crystal; symmetry; case; functional; remark; electron work function [eV]
Ba4AgGe; C2/c; (001) surface, 6.2 Å film; PBEsol; -; 2.35
Sc3Ga; -; (10-10)-oriented film, about 11 Å thick, with Mg for the outermost Sc; HSE12s; -; 3.42
Y2Ir3Ga; P63/mmc; (10-10) surface, 4.7 Å film; HSE06; doubtful: the k-mesh, or the interpolation on it, may be too coarse; 3.35
CuSnSb; F-43m; (110) surface, 9.1 Å film; WC; -; 4.49
RhInBi; F-43m; (110) surface, 11.4 Å film; SG4; -; 4.17
nickel monotelluride (NiTe); R3m; nanosheet, 1 layer; LDA; -; 4.79
Zr2B; R3m; (11-20) surface, 6.3 Å film; HSE06; doubtful: the cells may differ in a second way, such as a distortion that only some of them made, so their differences needn't come from the stated change; 3.17
ZrCuGa; Pnma; (010) surface, 4.1 Å film; PBEsol; -; 4.42
CaZn2Al2; P4/nmm; (110) surface, 4.1 Å film; PBEsol; -; 3.65
PdCu3; P63/mmc; (10-10) surface, 9.0 Å film; HSE06; -; 4.77
Sc3Cu3SiGe2; P-62m; (10-10) surface, 5.6 Å film; LDA; -; 3.44
Mn2AuC; R-3m; (11-20) surface, 4.3 Å film; r2SCAN; doubtful; 4.21
ScZrZn2; Fm-3m; (110) surface, 9.3 Å film; HSE06; -; 3.95
MgYAl; -; (10-10)-oriented film, about 9 Å thick, with Lu for the outermost Y; HSE06; -; 3.81
Zr5In; Cmmm; (010) surface, 6.8 Å film; HSE06; -; 3.68
Ti5WRu4; P4/mmm; (101) surface, 9.0 Å film; r2SCAN+SOC; -; 3.66